MoTa8 (#139) / r2SCAN meta-GGA / bulk modulus 210 GPa
AsSe2 (C2/m) / r2SCAN+rVV10 / bulk modulus 30 GPa
Sc9O5Te5 (#85) / r2SCAN+rVV10 / bulk modulus 87 GPa
SmCsGeS4 (#19) / r2SCAN meta-GGA / bulk modulus 23 GPa
Ta5Mo11 (Pm) / r2SCAN meta-GGA / bulk modulus 252 GPa
Sn3In2ZnAu4 (#156) / r2SCAN meta-GGA / bulk modulus 80 GPa
GaNi8B15O32 (#1) / r2SCAN+U / bulk modulus 203 GPa
ZnNi4O5 (C2/m) / r2SCAN+U / bulk modulus 209 GPa
La2MgGa6 (P-3m1) / r2SCAN meta-GGA / bulk modulus 68 GPa
Ga3Fe2Mn4 (#164) / r2SCAN meta-GGA / bulk modulus 97 GPa
PdSi64 (#215) / r2SCAN meta-GGA / bulk modulus 97 GPa
Cd5Au2Ca (#71) / r2SCAN meta-GGA / bulk modulus 60 GPa
Sc4Te5S (C2/m) / r2SCAN+rVV10 / bulk modulus 43 GPa
LiAlSe2 (I-42d) / r2SCAN+rVV10 / bulk modulus 42 GPa
BiLa4Te3 (#139) / r2SCAN+rVV10 / bulk modulus 59 GPa
VTi3C4 (#65) / DFT (PBEsol) / bulk modulus 284 GPa